Simulation summary

formula  symmetry  case  functional  result
orthorhombic AgBiCa  Cmc2₁  neutral copper at an interstitial site (Cuᵢ), 24-atom supercell  HSE06  computed highest occupied to lowest unoccupied eigenvalue gap 0.000 eV
monoclinic Se₁₀Sn₂TiZr₂  C2/m  2D form, thickness of 2 layers  r2SCAN+D3(BJ)  ionization potential 6.0 eV